Simulation summary

We ran Boltzmann equation in r2SCAN+rVV10 on CdRb<sub>4</sub>P<sub>2</sub> (#166) (temperature: 300) and found that its mean lattice thermal conductivity in r2SCAN with dispersion forces at 300 K is 1.11 W/(m K).
We ran DFT (PBEsol) on Pb<sub>4</sub>KS<sub>5</sub> (#87) and found that its magnetic moment is 0.00 μB/atom.
When BaLi<sub>3</sub>C<sub>2</sub> (#12) is calculated with DFT (PBEsol), the density is 2.60 g/cm³ and the states at Fermi level is 0.28 per eV per atom.
When Mo<sub>3</sub>Rb<sub>2</sub>O<sub>10</sub> (#62) is calculated with DFT (r2SCAN), the volume is 15.9 Å³/atom.
When RhAgRb<sub>2</sub>F<sub>6</sub> (#225) is calculated with hybrid DFT (HSE06), the calculated least direct gap is 3.86 eV.
We ran DFT (r2SCAN) on SrPd2Ge (P63/mmc) and found that its formation energy is -0.69 eV/atom.
When C49-TiSi<sub>2</sub> is calculated with DFT (r2SCAN), the phonon-limited resistivity at 300 K along the best direction in r2SCAN is 13.06 μΩ cm, the ratio of the highest to the lowest resistivity by direction in r2SCAN is 2.86, the phonon-limited resistivity at 77 K by Ziman's formula in r2SCAN is 1.02 μΩ cm, the rise of the phonon-limited resistivity with temperature at 300 K in r2SCAN is 0.438 % per K, the Drude lifetime of the electrons at 300 K in r2SCAN is 26.0 fs and the plasma energy in r2SCAN is 3.32 eV. Experimentally, TiSi2 (Fddd) has a plasma energy of 4.2 eV (optical).
When RhCd2 (P4/mmm) is calculated with phonons alone in PBEsol, at 300 K, the mean free path of electrons at 300 K is 27.9 nm.
When Ac2FePdO6 (C2/m) is calculated with hybrid DFT (HSE06), the calculated least direct gap is 1.58 eV.
We ran a learned potential, quasi-harmonic to first order, on a structure that the potential relaxed and DFT didn't on LaO<sub>2</sub>H (#198) and found that its mean linear thermal expansion at 300 K by a learned potential is 5.1 10⁻⁶/K, its mean linear thermal expansion from 300 to 1000 K by a learned potential is 6.8 10⁻⁶/K, its mean Grüneisen parameter at 300 K by a learned potential is 0.75, its thermal pressure coefficient at 300 K by a learned potential is 1.61 MPa/K, its thermal expansion along a at 300 K by a learned potential is 5.1 10⁻⁶/K and its thermal expansion along b at 300 K by a learned potential is 5.1 10⁻⁶/K.
We ran DFT (r2SCAN) on Sc<sub>4</sub>N<sub>3</sub>S (#166) and found that its volume is 12.8 Å³/atom.
When Th2GeTe (R-3m) is calculated with DFT (r2SCAN), the resistivity at 300 K of a square wire 8 nm wide in r2SCAN is 46.1 μΩ cm.
When CuPd<sub>3</sub>Li<sub>2</sub> (#164) is calculated with DFT (r2SCAN), the volume is 13.6 Å³/atom.
When Zn(N3)2 (I-42d) is calculated with DFT (r2SCAN), the formation energy is 0.44 eV/atom. Measurements on Zn(N3)2 (phase not stated) find a formation enthalpy of 50.8 kcal/mol.
When Ti<sub>3</sub>S<sub>4</sub> (#176) is calculated with DFT (r2SCAN), the formation energy is -1.66 eV/atom.
We ran r2SCAN+rVV10 on MgInSbTe (P3m1) and found that its formation energy is -0.47 eV/atom.
We ran DFT (r2SCAN) on CuNiLiSi (#216) and found that its magnetic moment is 0.00 μB/atom.
We ran DFT (r2SCAN) on CaLuBe2B2 (P-6m2) and found that its formation energy is -0.06 eV/atom.
We ran the learned potential PET-MAD, at its own relaxed structure and not DFT's on Li5Pt2P2 (R-3m) and found that its volume in a learned potential, at its own relaxed structure is 13.76 Å³ per atom, its formation energy in a learned potential, at its own relaxed structures is -0.765 eV per atom and its energy above rivals in a learned potential, at its own relaxed structures is 36 meV per atom.
We ran r2SCAN+rVV10 on PdRbH<sub>2</sub> (#123) and found that its width of the clear window above the lowest plasmon is 0.00 eV, its width of the hyperbolic range of photon energy is 1.46 eV, its chroma C* is 35, its lightness L* is 61, its redness a* is 34 and its yellowness b* is -8.
We ran r2SCAN+rVV10 on K4AgPbBi2 (Pma2) and found that its ratio of the highest to the middle plasma frequency is 2.9.
We ran r2SCAN+rVV10 on SiBrCl (#11) and found that its magnetic moment is 0.00 μB/atom.
We ran the Bethe-Salpeter equation (on r2SCAN's bands) on Hg<sub>2</sub>BOF<sub>3</sub> (#8) and found that its binding energy of the lowest singlet exciton by the Bethe-Salpeter equation is 0.521 eV, its height of the first bright exciton above the lowest singlet is 0.000 meV, its separation of the lowest singlet from the first that isn't dark is 0.000 meV, its total oscillator strength of the first bright exciton is 5.60 per nm³, its best-polarised oscillator strength of the first bright exciton is 16.8 per nm³ and its height of the lowest singlet exciton above the lowest triplet is 392.0 meV.
When TaRh2B2 (Imm2) is calculated with DFT (r2SCAN), the root-mean-square Fermi velocity is 3.64 10⁵ m/s.